DFT results

e + LaF → La+ + F- + e (ion-pair production, gas phase)
functional: ωB97M-V//ωB97X-D3(BJ)
remark: not checked against measurements; spin-contaminated; an atom's spin-orbit lowering may be too small
thermochemical threshold energy at 0 K: 8.83 eV

the aqueous cleavage of the Si-N bond of Si(NH2)2(OH)-NHSiH3 (a cluster model of silicon nitride) by HF, 3 further explicit waters, etchant at 1 mol/L, associative path
functional: LC-ωPBE-D3(BJ)/SMD//B3LYP-D4
remark: this method missed its lab check; probably overstates the barrier, as another protonated group would leave first; ωB97M-V's Si-N barriers are far below those from measured etch rates
Gibbs energy barrier at 25 °C (largest rise from the reactants or any minimum reached first): 52.9 kJ/mol
log10 of the Eyring rate per bond in s⁻¹ (25 °C, 1 mol/L of etchant): 3.5

SiCl2F2 on tetragonal WSi2(112) with Si termination
functional: r2SCAN+rVV10//rev-vdW-DF2
remark: the same calculation in rev-vdW-DF2 missed its lab check on binding energies
harmonic free energy of adsorption at 10 Pa (200 °C): 0.86 eV
harmonic free energy of adsorption at 10 Pa (300 °C): 1.09 eV
harmonic free energy of adsorption at 10 Pa (400 °C): 1.33 eV

bare tungsten(110), reaction Ti(NMe2)4 → C8H23N4Ti* + H* (by C-H scission; Ti(NMe2)4 = tetrakis(dimethylamido)titanium), 1.13 nm² surface unit cell
functional: rev-vdW-DF2//r2SCAN+rVV10
remark: not checked against measurements
reaction energy (from the separated reactants to the adsorbed products): -4.13 eV

HfSiO4 in non-crystalline form, reaction Si-O + H2O → Si-OH + H-O of one molecule with one Si-O bond, a single typical 1.62 Å bond between the attacked Si (bound to 4 O) and the leaving O (bound to 2 Si, bond angle 140°)
functional: r2SCAN on r2SCAN+rVV10 geometries
remark: barely checked against measurements; a learned potential made the glass; probably about 0.2 eV too low, to judge by coupled cluster on molecules; the search is unsure in glasses with a metal; the highest of 2 saddles
transition-state energy (relative to the free gas and the empty glass): 1.69 eV

amorphous phase of In-Ga-Zn-O with 1:1:2 cation stoichiometry, O atom (bonded to 1 Ga and 2 Zn at 1.81 to 2.05 Å), quenched structure 3, no defects
functional: LAK on r2SCAN geometries
remark: such values missed their lab check; a learned potential made the glass
quadrupole coupling C_Q of ¹⁷O: -3.18 MHz

cubic boron arsenide, Al on the B site, neutral, defect concentration 1 × 10²⁰ cm⁻³
functional: PBEsol (partly with r2SCAN force constants) + T-matrix and Boltzmann transport
remark: the same calculation in r2SCAN missed its lab check
mean phonon-defect scattering rate from the mass change alone (1.5 THz): 0.012 ns⁻¹
mean phonon-defect scattering rate from the mass change alone (2 THz): 0.041 ns⁻¹
mean phonon-defect scattering rate from the mass change alone (3 THz): 0.27 ns⁻¹
mean phonon-defect scattering rate from the mass change alone (4 THz): 1.6 ns⁻¹
mean phonon-defect scattering rate from the mass change alone (6 THz): 2.3 ns⁻¹
mean phonon-defect scattering rate from the mass change alone (8 THz): 0.53 ns⁻¹

halite-type Al0.83Sc0.17N with yttrium replacing 2.08% of the host cations, zero pressure, one Al39Sc8YN48 SQS
functional: LDA
remark: the same calculation in r2SCAN+rVV10 missed its lab check
energy relative to the wurtzite phase: 117.5 meV per formula unit

the reaction Al(N(CH3)2)3F* → Al(N(CH3)2)2F* + N(CH3)2* on Al/Rh-terminated RhAl(110)
functional: rev-vdW-DF2
remark: this method puts whole depositions too far uphill
reaction energy (each species adsorbed separately): -0.47 eV

amorphous InGaZnO4 (cooled at 270 K/ps), In atom (bonded to 6 O at 2.10 to 2.27 Å), defect-free, quenched sample 2
functional: r2SCAN
remark: such values missed their lab check, which had only other elements; a learned potential made the glass
quadrupole coupling C_Q of ¹¹⁵In: -192 MHz
field-gradient asymmetry η: 0.09

gaseous As(SH)3, name: tris(sulfanyl)arsine
functional: ωB97M-V//ωB97X-D3(BJ)
remark: not checked against measurements
vertical ionization energy: 9.00 eV
adiabatic ionization energy: 8.76 eV
adiabatic electron affinity: 0.90 eV
anion vertical detachment energy: 2.78 eV

3C-gallium phosphide, interstitial F, at the lowest point of the migration energy curve
functional: r2SCAN
remark: not checked against measurements
relaxation volume (charge -1, Fermi level at the valence band top): 6.6 Å³
relaxation volume (charge -1, Fermi level at the conduction band bottom): 9.6 Å³

wurtzite Al0.67Sc0.33N(0001) sandwiched between short-circuited Zr(0001) electrodes, 8 cation planes thick, ordered alloy with zigzag chains of the rarer cation, hcp Zr strained to fit the film, single domain, at the interface that the polarization points away from
functional: r2SCAN+rVV10
remark: not checked against measurements; an interface reacted
distance from the film's outermost cations to the electrode's first plane: 2.29 Å
buckling of the electrode's first plane: 0.10 Å
Bader charge of the nearer half of the electrode: 12.93 e/nm²
mean Bader charge of the film's outermost N: -2.13 e
greatest height of the film's N beyond its outermost cations: 3.65 Å

4H-silicon carbide, interstitial N, 4H polytype, charge 0, spin 1/2, about Cs symmetry, nucleus: Si with 1 N at 1.71 Å and 3 C at 1.84 to 1.91 Å, 2.52 Å from the atom with the most spin, mean of 2 alike
functional: HSE06
remark: the isotropic part lacks core polarization
principal ²⁹Si hyperfine value (smallest in size): -70.5 MHz
principal ²⁹Si hyperfine value (middle in size): -71.2 MHz
principal ²⁹Si hyperfine value (largest in size): -84.2 MHz

wurtzite zinc oxide (P6_3mc), vacancy on the Zn sublattice complexed with Cu on the Zn site, charge -2, spin 1/2, about Cs symmetry, nucleus: O with 4 Zn at 1.96 to 1.99 Å, 4.87 Å from the atom with the most spin, mean of 2 alike
functional: PBEsol on HSE06 geometries
remark: the sign means little, as η is near 1
quadrupole coupling eQVzz/h of ¹⁷O: -0.25 MHz

α-quartz SiO2 (P3221), As on Si's site next to interstitial F, charge +1, spin 1/2, about C1 symmetry, nucleus: O with 2 Si at 1.59 to 1.61 Å, 4.11 Å from the atom with the most spin
functional: HSE06
isotropic ¹⁷O hyperfine coupling a: -6.94 MHz
axial ¹⁷O hyperfine coupling b (A∥ = a + 2b): -2.21 MHz
quadrupole coupling eQVzz/h of ¹⁷O: -5.15 MHz
field-gradient asymmetry η: 0.26
net spin on the atom (in its Voronoi cell): 0.011 electrons
net s spin on the atom (in its PAW sphere): 0.001 electrons